First-principles data

Compound & Symmetry & System & Theory & Remark & Result \\
\hline
α-cristobalite SiO2(101) surface with 4.9 single silanol groups per nm² & - & C atom (in C6H20HfN3O3Sn; bonded to 3 H and N; C-N 1.47 Å; one of 2 alike) of the adsorbed product of the step Sn-O-H* + Hf(NMe2)4 → Sn-O-Hf(NMe2)3* + HNMe2 (earlier: SnCl4 binds at O-H and loses Cl as HCl, then H2O replaces the grafted group's Cl with OH, releasing HCl (three times)), adsorbed at a surface density of 0.61 × 10¹⁴ per cm² & HSE06 ΔSCF on r2SCAN+rVV10 geometries & its lab check passed, but had no case like this; the product may have lower forms & C 1s BE (vs. E_vac of the adsorbate-free surface, one-point calibration to experiment) 291.67 eV \\
glassy Al2SiO5 & - & reaction Al-O + H2O → Al-OH + H-O of one molecule with one Al-O bond, averaged over 3 representative bonds & rev-vdW-DF2 on r2SCAN+rVV10 geometries & the same calculation in r2SCAN+rVV10 missed its lab check on reaction energies; a learned potential made the glass; the search is unsure in glasses with a metal; at some sites the attacked bond doesn't fully break & energy change on reaction, starting from the free gas and the gas-free glass (negative when favoured) 0.59 eV \\
rutile SnO2 & - & Ti_Sn, electrically neutral & DFT (r2SCAN) & - & Ti off-site displacement Δr 0.00 Å \\
amorphous indium gallium zinc oxide with an atomic ratio of In:Ga:Zn = 1:3:6 & - & Zn atom (bonded to 4 O; 3.77 Å from the defect) at an O vacancy holding one H (charge +1; as H on metal; the missing O was bonded to 2 Ga and 2 Zn; nearest metals Ga at 1.8 Å, Ga at 2.3 Å, Zn at 2.3 Å, Zn at 2.5 Å and Zn at 3.2 Å) & HSE06 on r2SCAN geometries & such values missed their lab check; a learned potential made the glass & ⁶⁷Zn quadrupole coupling constant (C_Q) 22.9 MHz \\
ZnCl2-adsorbed slab of hydroxylated β-Ga2O3(010) with 5.8 terminal OH and 5.8 bridging OH per nm² & - & associative (non-dissociative) adsorption at 0.73 nm⁻² & HSE06-D3//r2SCAN+rVV10 & not checked against measurements; partly dissociated, with a bond stretched by over 18% & E_ads (negative for stable adsorption) -1.99 eV \\
β-Si3N4(0001) surface terminated with 6.0 NH2 and 6.0 NH per nm² & - & band of the Hf-N stretch of NH2 bonded to Hf (mixed with the rock of NH2 bonded to Hf and Si; motion of the slab's own bonds; one mode per cell) at the reacting site after the step N-HfCl3* + NH3 → N-HfCl2(NH2)* + HCl (earlier: HfCl4 binds at N-H and loses Cl as HCl), lateral cell size 1.5 nm² & DFT-PBEsol & the product may have lower forms & d_avg of the bonds involved in the stretching mode 2.118 Å \\
Cl-covered Si(110) & - & reaction Ge2H6(g) + Cl* → GeH3* + GeH3Cl(g) (exchange with a surface group; the two bonds swap partners) at a surface Si atom, 1.25 nm² cell & r2SCAN+rVV10 & not checked against measurements; includes the strain of a crowded layer & E_ads before reaction (negative = bound) -0.25 eV; reaction energy from separated reactants to separated products 0.18 eV \\
Fe single atom + V_S(top) + V_S(bottom), nearest pair, in free-standing 1T-TiS2 monolayer & - & as adsorbed, periodic sheet model with 46 atoms & r2SCAN+rVV10 & - & work function on the side with the atom 5.17 eV \\
InGaZnO4 & P2/m & Al on Ga's site next to a vacancy of Zn, Ga and Zn ordered in rows, charge -2, C1 symmetry, local vibrational mode: the only one found about its light atoms, mainly a stretch of O-Al & HSE06 at r2SCAN's lattice & its lab check passed, but had no case like this & mode frequency (harmonic) 799 1/cm \\
clean Mo(110) & - & C atom (bonded to H and 2 C, and to 2 Mo of the surface) of intact adsorbed hexafluoroacetylacetone (enol), adsorbed at a surface density of 0.89 × 10¹⁴ per cm² & r2SCAN+rVV10 & - & internuclear distance of the carbon-hydrogen bond 1.09 Å; carbon–carbon bond length 1.47 Å; length of the shortest bond from carbon to surface molybdenum 2.43 Å; max. C-Mo bond length (adsorbate-substrate) 2.49 Å; vertical distance above the highest heavy atom of the adsorbate-free surface 2.1 Å \\
monoclinic HfO2 & P21/c & Pd on Hf's site, net spin 1 μB at charge -1 and 0 μB at charge -2, in a metastable form at charge -1 & hybrid DFT (HSE06) & the carrier changes its orbital on the way; the host also self-traps holes; from an extrapolated curve; such barriers missed their lab check, and real ones can be far lower & ΔE_b for hole capture, q = -2 (classical, from potential energy curves along the configuration coordinate) 0.21 eV \\
amorphous In2O3 & - & In atom (bonded to 6 O; 3.07 Å from the defect) at interstitial H (charge +1; as a hydroxyl; nearest metals In at 2.6 Å, In at 2.7 Å, In at 2.8 Å, In at 2.9 Å and In at 3.1 Å) & HSE06 on r2SCAN geometries & such values missed their lab check, which had only other elements; a learned potential made the glass & indium-115 quadrupolar coupling C_Q -251 MHz \\
amorphous Al2O3 with 7.2 OH groups/nm² & - & C atom (bonded to N and 2 C; one of 2 alike) of intact adsorbed benzotriazole, adsorbed at a surface density of 0.90 × 10¹⁴ per cm² & r2SCAN ΔSCF on r2SCAN+rVV10 geometries & not checked against measurements; one small patch, and a learned potential made the glass; the surface is metastable, as it has a lower form & core-level C 1s binding-energy shift (relative to C bonded to N and 2 C in gaseous benzotriazole, 1.38, 1.40 and 1.41 Å from its heavy neighbours) 0.15 eV; initial-state part of the C 1s shift (relative to C bonded to N and 2 C in gaseous benzotriazole, 1.38, 1.40 and 1.41 Å from its heavy neighbours) 1.06 eV; final-state (screening) part of the C 1s shift (relative to C bonded to N and 2 C in gaseous benzotriazole, 1.38, 1.40 and 1.41 Å from its heavy neighbours) -0.91 eV \\
CaNi2Si2 & I4/mmm & - & hybrid DFT (HSE06) & not checked against measurements; this method has a lower state, which isn't used & a-axis ρ₀λ figure of merit in the constant-mean-free-path approximation 8.83 ×10⁻¹⁶ Ω m²; product of bulk resistivity and electron mean free path for current along c, with constant mean free path 10.7 ×10⁻¹⁶ Ω m²; direction-averaged ρ₀λ product (constant mean free path approximation) 9.38 ×10⁻¹⁶ Ω m² \\
bare Ru(0001) & - & reaction HfCp(NMe2)3 → Hf(C5H5)(NMe2)2* + NMe2* (HfCp(NMe2)3 = (cyclopentadienyl)tris(dimethylamido)hafnium) at a full inhibitor layer of 1,3-dimethylimidazol-2-ylidene (bound by IMe → C5H7N2* + ½ H2; 3.8 per nm²), less one molecule per cell,, 1.57 nm² cell, gas at 10 Pa & transition-state theory on rev-vdW-DF2//r2SCAN+rVV10 & not checked against measurements; with estimated vibrations & common logarithm of the forward reaction rate coefficient (per second, from the adsorbed state) at 250 °C -18.8 \\
glassy As2Se3 & - & reaction As-Se + H2O → As-OH + H-Se of one molecule with one As-Se bond, pre-reaction complex at a representative 2.5 Å As–Se bond, attacked As coordinated by 3 Se, leaving Se by 2 As at 88° to that bond & r2SCAN+rVV10 & a learned potential made the glass & Bader effective charge of the As being attacked 0.59 e; Bader charge q(Se) of the leaving atom -0.36 e; Bader charge on the O atom of the molecule -1.28 e; QTAIM charge of the transferred H atom 0.61 e \\
polar o-phase (Pca21) ZrO2 (011) film with 8 layers of metal ions and vacuum on both sides & - & c-axis polarization, per 38 Å² cell: 1 extra Cl⁻ on the positive side, 1 extra H⁺ on the negative side & r2SCAN+rVV10 & not checked against measurements & cation layer 7–8 spacing change vs. bulk (layer 1 at the positive polar face) -9.8 % \\
freestanding (101)-oriented tetragonal Hf0.5Zr0.5O2 (P42/nmc) thin film with a thickness of 5 cation layers & - & uncapped, strained +1.5% along both in-plane axes, Hf and Zr each occupying every other cation plane, face indexed on a 3.6 × 3.6 × 5.2 Å lattice & r2SCAN+rVV10 & this method missed its lab check; it may have no barrier to the lower form; only metastable & cation layer 1–2 spacing change vs. bulk (layer 1 at the positive polar face) -1.1 %; cation layer 2–3 spacing change vs. bulk (layer 1 at the positive polar face) -0.2 %; cation layer 3–4 spacing change vs. bulk (layer 1 at the positive polar face) 0.0 %; cation layer 4–5 spacing change vs. bulk (layer 1 at the positive polar face) -1.0 % \\
Mg2Tl & P-62m & cell and coordinates from the r²SCAN meta-GGA & HSE06 + Boltzmann transport with a constant mean free path & the same calculation in r2SCAN missed its lab check & 295 K Hall concentration (unsigned, from the mean Hall coefficient) 6.29 ×10²² cm⁻³; Hall mobility μ_H at 295 K per nanometer of mean free path 0.616 cm2/V·s \\
Al(acac)I2* → Al(acac)I* + I* on the Al/Co-terminated CoAl(110) surface & - & acac: acetylacetonate & harmonic transition-state theory on rev-vdW-DF2 & this method missed its lab check on barriers; the barrier may be far too high, as the path may not begin at the reactant's lowest pose & log10 γ at 300 °C, γ = reaction probability per gas-surface collision 0.0 \\
reaction Ti(N(CH3)2)2(HCl)(NH2)* → Ti(N(CH3)2)2(NH2)* + HCl* on N/Ti-terminated TiN(100) & - & - & harmonic transition-state theory on RPBE//rev-vdW-DF2 & only an estimate, as no saddle converged; a reactant or product has no intact minimum; further bonds break past the saddle & base-10 logarithm of the forward reaction rate constant in s⁻¹ at 200 °C 13.0; base-10 logarithm of the forward reaction rate constant in s⁻¹ at 300 °C 13.1; base-10 logarithm of the forward reaction rate constant in s⁻¹ at 400 °C 13.1 \\
a-Ga-Zn-O (cation ratio Ga:Zn = 1:5) & - & Ga atom (neighbours O at 1.79, 1.84 and 1.85 Å; nearest metal Zn at 2.94 Å; 1.78 Å from the defect) with the most spin in its sphere at an O vacancy (charge +1; the missing O was bonded to 1 Ga and 2 Zn; nearest metals Ga at 1.8 Å, Zn at 1.9 Å, Zn at 2.0 Å, Zn at 3.2 Å and Ga at 3.2 Å) & DFT (r2SCAN) & not checked against measurements; a learned potential made the glass; this method's Ga and In couplings were 30 to 70% too small in two measured radicals; the isotropic part lacks core polarization; this form is never the stable one in HSE06 & isotropic component of the ⁶⁹Ga hyperfine coupling tensor 525 MHz; smallest-magnitude ⁶⁹Ga A-tensor principal value 483 MHz; intermediate-magnitude principal component of the gallium-69 hyperfine interaction 484 MHz; ⁶⁹Ga hyperfine principal value (largest in magnitude) 609 MHz \\
amorphous In-Ga-Zn oxide (In:Ga:Zn = 3:1:1) & - & In atom (bonded to 6 O at 2.12 to 2.36 Å), defect-free, quenched sample 3 & HSE06 on r2SCAN geometries & such values missed their lab check, which had only other elements; a learned potential made the glass & indium-115 quadrupolar coupling C_Q -223 MHz \\
gaseous Ta4F20 in the saturated vapor over solid Ta4F20 & - & molecular crystal in the C2/m structure, primitive cell of 1 formula unit & PBE0-D4//rev-vdW-DF2 & the same calculation in rev-vdW-DF2 missed its lab check on differences between like compounds; melting and decomposition are ignored; a very soft mode may overstate the entropy and pressure & mol. frac. at temp. where VP is 1 Torr 1 \\